{"compound": "Rb2MgCl2Br2", "space_group": "I4/mmm", "system": "(100) surface, 5.0 Å film", "method": "HSE06", "surface energy γ [J/m^2]": 0.16}
{"compound": "WMo7", "space_group": "R-3m", "method": "PBEsol", "DOS within ~0.4 eV of E_F [states/eV per atom]": 0.657}
{"compound": "(11-20)-oriented InAl2B2As5 surface", "space_group": "R3m", "system": "5.7 Å thin film", "method": "r2SCAN", "E_vac − E_VBM [eV]": 4.63}
{"compound": "Ca6AgGa5", "space_group": "Cmmm", "system": "(100) surface, 7.7 Å film", "method": "PBEsol", "remark": "doubtful: the cells may differ in a second way, such as a distortion that only some of them made, so their differences needn't come from the stated change", "work function [eV]": 3.41}
{"compound": "LaPdGe2Si", "system": "(100) thin film, thickness ≈ 11 Å, indices referred to the ordered cell, Y substituted for the outermost La", "method": "r2SCAN", "calculated band-gap energy [eV]": 0.00}
{"compound": "(001)-oriented La2Ni3Si2 surface", "space_group": "C2/m", "system": "5.9 Å thin film", "method": "HSE12", "DOS within ~0.2 eV of E_F [states/eV per atom]": 0.310}
{"compound": "PdPt5Ge3", "space_group": "Amm2", "method": "r2SCAN+SOC", "DOS within ~0.4 eV of E_F [states/eV per atom]": 0.237}
{"compound": "BaCuO2", "space_group": "P4/mmm", "system": "Se substituting for O, 1 in 16", "method": "r2SCAN", "length of lattice vector a [Å]": 4.043, "unit-cell parameter c [Å]": 3.879, "average nearest-neighbor distance at the 2-coordinate dopant site [Å]": 2.227, "relative variation of the volume per atom [%]": 5.193}
{"compound": "Al5P4Sb", "space_group": "Imm2", "method": "MACE-MPA-0 (machine-learned potential)", "heat of formation [eV/atom]": -0.51}
{"compound": "AlIn4GaP4As2", "space_group": "Cm", "method": "LAK", "calculated band-gap energy [eV]": 1.43}
{"compound": "Ti4NbN4", "space_group": "I4/m", "system": "(100) surface, 10.0 Å film", "method": "PET-OMat-S (machine-learned potential)", "surface energy γ [J/m^2]": 2.21}
{"compound": "LaPd4Se2", "space_group": "P4_2/mnm", "system": "substitutional K impurity at the La site (K_La), 1 of 4 replaced", "method": "r2SCAN+rVV10", "DOS within ~0.4 eV of E_F [states/eV per atom]": 0.509}